DFT results

tetragonal HfGa2Al3 (P-4m2); HSE06 hybrid DFT; density of states within about 0.2 eV of the Fermi level 0.256 states/eV per atom